{"formula": "O at the Σ3 (111)[1-10] symmetric tilt grain boundary of bcc W", "case": "substituting on the most compressed W site, one solute atom per 0.70 nm²", "xc": "r²SCAN", "remark": "this method missed its lab check; the solute relaxes over 1 Å off that site", "segregation energy relative to an interstitial site in bulk W (negative = favorable segregation) [eV]": -2.35}
{"formula": "cubic O3Y2", "case": "F-H pair (F_O–H_i), in its lowest form at each charge", "xc": "r²SCAN", "remark": "not checked against measurements", "algebraically smallest eigenvalue of P_ij, the elastic dipole tensor, in the 0 charge state (positive if the crystal expands) [eV]": 2.6, "middle principal value of the elastic dipole tensor P_ij at q = 0 (positive = expands the crystal) [eV]": 3.4, "maximum eigenvalue of the elastic dipole tensor P_ij for q = 0 (positive = expansive) [eV]": 4.6}
{"formula": "non-crystalline HfO2 with 6.7 surface OH groups per square nanometer", "case": "reaction HfCl4 → HfCl3* + Cl* at a full inhibitor layer of butylphosphonic acid (bound by BuPO3H2 + OH* → PC4H10O3* + H2O; 3.3 per nm²), less one molecule per cell,, 1.19 nm² cell", "xc": "rev-vdW-DF2//r2SCAN+rVV10", "remark": "not checked against measurements; an unconfirmed saddle; one patch of a glass that a learned potential made", "ΔE‡ relative to the separated reactants [eV]": -1.42, "barrier height measured from the adsorbed state [eV]": 0.10, "shift of the transition-state energy by the inhibitor, inhibited less uninhibited surface, each at its best site [eV]": 0.35}
{"formula": "cyclo[CH2CHCHCHCHCH](ads) on Al3Ti(110), Al-terminated", "xc": "r2SCAN+rVV10//rev-vdW-DF2", "remark": "the same calculation in rev-vdW-DF2 missed its lab check", "formation energy relative to CH4(g) and H2(g) [eV]": 6.90}
{"formula": "gas-phase dissociation Al(OH2)⁻ (rearranged) → Al⁻ + H2O", "xc": "ωB97M-V//ωB97X-D3(BJ)", "remark": "not checked against measurements", "energy of dissociation at 0 K [eV]": 2.79}
{"formula": "dissociation of adsorbed CH2CHCHC into adsorbed CHCHCHC and H on the Al/Sc-terminated Al3Sc(111) surface", "xc": "rev-vdW-DF2", "remark": "not checked against measurements", "ΔE_rxn (species adsorbed separately) [eV]": -0.30}
{"formula": "non-crystalline SiO2 with 4.1 surface OH groups per square nanometer", "case": "reaction O-[C3H9Si]* + AlMe3 → O-AlMe2* + [C3H9Si]Me (AlMe3 = trimethylaluminium) at a full inhibitor layer of (dimethylamino)trimethylsilane (bound by SiMe3(NMe2) + H* → SiC3H9* + C2H7N; 2.8 per nm²), less one molecule per cell,, 1.45 nm² cell, gas at 10 Pa", "xc": "transition-state theory on optB88-vdW//r2SCAN+rVV10", "remark": "not checked against measurements; one patch of a glass that a learned potential made; the slab has a lower form; with estimated vibrations", "log10 of the surface reaction rate constant relative to the adsorbed state, k in s⁻¹, T = 250 °C": -8.0}
{"formula": "amorphous In-Zn oxide (In:Zn = 1:1)", "case": "Zn atom (bonded to 4 O; 3.43 Å from the defect) at an O vacancy holding two H (charge +2; as one H on metal and a hydroxyl; the missing O was bonded to 4 In; nearest metals In at 2.0 Å, In at 2.1 Å, In at 2.4 Å, In at 2.6 Å and In at 3.5 Å)", "xc": "r²SCAN", "remark": "such values missed their lab check; a learned potential made the glass", "⁶⁷Zn NMR quadrupolar coupling parameter C_Q [MHz]": 12.6, "EFG asymmetry parameter η": 0.75}
{"formula": "Cu(111) with a top layer of composition Cu0.75Zr0.25", "xc": "GGA-PBEsol", "remark": "the added element's arrangement is assumed", "work function [eV]": 3.50}
{"formula": "gaseous SiHCl2SiClF2", "xc": "ωB97X-D3(BJ)", "electric dipole moment [D]": 1.01}
{"formula": "gaseous ICl2", "case": "name: iodine dichloride", "xc": "binary-encounter-Bethe (BEB) theory on Hartree-Fock orbitals with an ωB97M-V threshold", "remark": "not checked against measurements; its ionization threshold is unsure", "total ionisation cross section σ_ion for 100 eV electrons [Å²]": 10.3, "total ionisation cross section σ_ion for 200 eV electrons [Å²]": 7.79, "total ionisation cross section σ_ion for 500 eV electrons [Å²]": 4.40, "total ionisation cross section σ_ion for 1000 eV electrons [Å²]": 2.62}
{"formula": "O2Zr", "sg": "Pca21, No. 29", "case": "Ta-for-Zr substitution (TaZr)", "xc": "r2SCAN with HSE06 band edges", "remark": "this method missed its lab check", "highest thermodynamically stable charge state [e]": 1, "lowest charge state that is stable [e]": -1}
{"formula": "t-Hf0.5Zr0.5O2:Ga (P42/nmc) with 6.25% Ga on the cation sublattice and 1.56% charge-compensating V_O on the O sublattice", "case": "clamped to the polar phase's (111) plane at -3% biaxial strain, in its own lowest orientation, one quasi-random Hf15Zr15Ga2O63 cell", "xc": "LDA", "remark": "the same calculation in r2SCAN+rVV10 missed its lab check; the tetragonal cell is distorted, and is tetragonal only on average", "energy relative to the antipolar Pbca film [meV per formula unit]": -46.9}
{"formula": "amorphous-phase In2O3", "case": "In atom (bonded to 5 O; 2.58 Å from the defect) at interstitial H (charge -1; as H on metal; nearest metals In at 1.9 Å, In at 1.9 Å, In at 2.6 Å, In at 2.6 Å and In at 3.8 Å)", "xc": "r²SCAN", "remark": "such values missed their lab check, which had only other elements; a learned potential made the glass; usually not the lowest form at this charge", "¹¹⁵In C_Q [MHz]": 194, "EFG asymmetry parameter η": 0.10}
{"formula": "Ge", "sg": "Fd-3m, No. 227", "case": "H on an interstitial site at the Shockley partial with a 90° angle between Burgers vector and dislocation line, Burgers vector 1/6⟨112⟩, line along ⟨110⟩, glide plane (111), core structure: glide set, with the double-period reconstruction, one defect per 16.1 Å of line", "xc": "r²SCAN", "remark": "not checked against measurements", "Fermi level above the bulk VBM at which the defect at the core changes between charge states +1 and -1 [eV]": 0.15, "charge transition level ε(+1/-1) in the bulk, relative to the VBM [eV]": 0.29}
{"formula": "P at the Σ7 (21-30)[0001] symmetric tilt grain boundary in hcp Ru", "case": "most stable site, one solute atom per 0.61 nm²", "xc": "r²SCAN", "r_min(P–Ru) measured from the solute [Å]": 2.30, "net Bader charge of the P solute [e]": -0.31, "volume of the Voronoi polyhedron around the P solute [Å³]": 12.9}
{"formula": "oxygen vacancy in Pt(111)/amorphous Al2O3/Pt(111) capacitor stack", "case": "2.3 Å from the electrode's outer plane at interface 1, at a site bonded to 2 Al + 1 Pt, 9.9×10¹³ per cm²", "xc": "r²SCAN", "remark": "one site in one model; only metastable here; not checked against measurements", "E_form (E_F = electrode Fermi level, μ referenced to molecular O2) [eV]": 3.67, "E_scav(O), this site → interstitial in the electrode interior (negative = exothermic) [eV]": 4.55, "relocation energy of oxygen from this site to the nearest interface (negative if favorable) [eV]": 2.68}
{"formula": "Pd2Si2Y", "sg": "I4/mmm, No. 139", "case": "(101) top surface, current along [010], single crystal with fully diffuse surfaces", "xc": "r2SCAN + a Boltzmann size-effect model", "remark": "not checked against measurements; its bulk resistivity comes from a calculation that missed its lab check", "ρ(295 K) of a square wire, w = h = 5 nm [μΩ·cm]": 56.3, "ρ(295 K) of a square wire, w = h = 10 nm [μΩ·cm]": 38.2, "ρ(295 K) of a square wire, w = h = 20 nm [μΩ·cm]": 29.1}
{"formula": "aqueous NH2OH + Si(OH)3(OAl(OH)2(H2O)) reaction that gives Al(OH)2(ONH2)(H2O) + Si(OH)4", "case": "undissociated molecules at 1 mol/L in pure water, no explicit solvent", "xc": "ωB97M-V/SMD//B3LYP-D4", "remark": "checked against only a few measurements", "Gibbs free energy change for the reaction at 25 °C [kJ/mol]": -6.5, "ΔE_rxn (electronic) [kJ/mol]": -3.4}
{"formula": "PF3 adsorbed on Si-terminated IrSi(011) (axes b < a < c)", "xc": "rev-vdW-DF2", "remark": "this method missed its lab check on binding energies", "G_ads (harmonic), 10 Pa, 200 °C [eV]": -0.02, "G_ads (harmonic), 10 Pa, 300 °C [eV]": 0.23, "G_ads (harmonic), 10 Pa, 400 °C [eV]": 0.48}
{"formula": "dissociation of an isolated VOBr2 molecule into VBr2 and O⁻ upon capture of a free electron", "xc": "PBE0-D3(BJ)//ωB97X-D3(BJ)", "remark": "not checked against measurements", "thermodynamic energy threshold E_thr at 0 K [eV]": 4.14}
{"formula": "reaction Ni(dmap)2(g) + 2 SiH2I2(g) → NiSi2(s) + 2 CH3N(CH3)CH2C(CH3)O(g) + H2(g) + 4 HI(g)", "case": "dmap: 1-dimethylamino-2-propoxide", "xc": "ωB97M-V with measured sublimation enthalpies and rev-vdW-DF2's formation energy of the solid", "remark": "this method missed its lab check", "ΔH_rxn(298 K) [eV]": 1.85}
{"formula": "Lu-for-Al substitution at the (21-30) 180° domain wall of wurtzite-structure AlN", "case": "an IDB* with a kink every 2½ cells, whose step moves those kinks, charge 0, one defect per 82 Å² of wall", "xc": "LDA on r2SCAN+rVV10 geometries", "remark": "not checked against measurements", "E_a for the wall step through the defect, easier direction [eV]": 0.777, "E_b (wall step through the defect, harder direction) [eV]": 0.799, "overall barrier to wall passage through the defect, lower-barrier direction [eV]": 1.075, "largest overall uphill energy for the domain wall to get past the defect, harder of the two directions [eV]": 1.104, "domain-wall motion barrier without the defect, for the same wall area [eV]": 0.976}
{"formula": "gas-phase reaction AsH2(NHMe) → AsH + MeNH2", "xc": "r2SCAN-D4//PBE0-D3(BJ)", "remark": "not checked against measurements; the products need a change of spin", "ΔH‡ (298 K), one step [kJ/mol]": 175.5}
{"formula": "amorphous In-Ga-Zn-O (In:Ga:Zn = 1:1:2)", "case": "Zn atom (bonded to 4 O at 1.91 to 2.04 Å), defect-free, quenched sample 6", "xc": "r²SCAN", "remark": "such values missed their lab check; a learned potential made the glass", "⁶⁷Zn NMR quadrupolar coupling parameter C_Q [MHz]": -18.4, "EFG asymmetry parameter η": 0.08}
{"formula": "amorphous Si3N4 with 4.3 NH2 and 4.3 NH per nm²", "case": "Mo(CO)6 adsorbed on a full inhibitor layer of methanesulfonic acid (bound by MeSO3H + NH2* → CH3SO3* + NH3; 3.4 per nm²), 1.16 nm² cell", "xc": "transition-state theory on HSE06-D3(BJ)//r2SCAN+rVV10", "remark": "not checked against measurements; one patch of a glass that a learned potential made; the slab has a lower form; with estimated vibrations", "E_a(molecular desorption, 250 °C) in the Arrhenius rate law [eV]": 0.60, "lg(k_des/s⁻¹), molecular desorption, T = 150 °C": 9.3, "lg(k_des/s⁻¹), molecular desorption, T = 250 °C": 10.7, "lg(k_des/s⁻¹), molecular desorption, T = 350 °C": 11.6}
{"formula": "h-BN", "case": "Li-for-B substitution (LiB)", "xc": "r2SCAN+rVV10 with HSE06 band edges", "remark": "such peaks were too low in GaN", "free-to-bound emission peak (radiative electron capture, initial q = 0) [eV]": 2.40}
{"formula": "WF6 on bare beta-Mo2N(001)", "case": "coverage 0.69 per nm², intact", "xc": "rev-vdW-DF2", "remark": "the surface is metastable, as it has a lower form", "shortest bond from adsorbate W to surface Mo [Å]": 2.67}
{"formula": "dissociative ionization of gaseous GeClI into GeCl + I⁺ + 2 e⁻ by electron impact", "xc": "PBE0-D3(BJ)//ωB97X-D3(BJ)", "remark": "not checked against measurements", "thermodynamic energy threshold E_thr at 0 K [eV]": 13.19}
{"formula": "water-solvated C3H3NS", "case": "singlet; ligand, in any protonation state: thiazole", "xc": "ωB97M-V/SMD//B3LYP-D4 with 12 explicit outer waters", "mean net charge of the outer water shell from IAO population analysis [e]": -0.10}
{"formula": "C11b PdTi2", "case": "r2SCAN structure", "xc": "r2SCAN + Boltzmann transport with a constant mean free path", "remark": "this method missed its lab check; the bands' parts of the mean Hall coefficient nearly cancel, so unequal scattering could change even its sign", "Hall carrier concentration n_H at 295 K (from the magnitude of the mean R_H) [×10²² cm⁻³]": 19.8, "Hall mobility μ_H at 295 K per nanometer of mean free path [cm² V⁻¹ s⁻¹]": 0.282}
{"formula": "clean Si(001)-(2×1) under +1.5% biaxial strain", "case": "reaction Si2H6(g) → Si2H5* + H* (dissociative adsorption) at the two atoms of one dimer (bare Si and bare Si), 2.44 nm² cell", "xc": "transition-state theory on rev-vdW-DF2//r2SCAN+rVV10", "remark": "r2SCAN+rVV10 missed its lab check on barriers", "log10 of the gas-surface reaction rate in s⁻¹ per free site at a reactant gas pressure of 1 Torr and 400 °C": 3.5, "log10 of the gas-surface reaction rate in s⁻¹ per free site at a reactant gas pressure of 1 Torr and 600 °C": 3.0, "log10 of the gas-surface reaction rate in s⁻¹ per free site at a reactant gas pressure of 1 Torr and 800 °C": 2.7, "log10 of the gas-surface reaction rate in s⁻¹ per free site at a reactant gas pressure of 1 Torr and 1000 °C": 2.6, "log₁₀ of the first-order rate constant for reaction from the adsorbed state, in s⁻¹, at 400 °C": 10.0, "log₁₀ of the first-order rate constant for reaction from the adsorbed state, in s⁻¹, at 600 °C": 10.4}